compound	symmetry	method	single-crystal elastic constant C11 [GPa]	single-crystal elastic constant C12 [GPa]	single-crystal elastic constant C13 [GPa]	single-crystal elastic constant C22 [GPa]	single-crystal elastic constant C23 [GPa]	single-crystal elastic constant C33 [GPa]
ZnTiSiO5	Cc	r2SCAN meta-GGA	169	123	86.1	282	100	177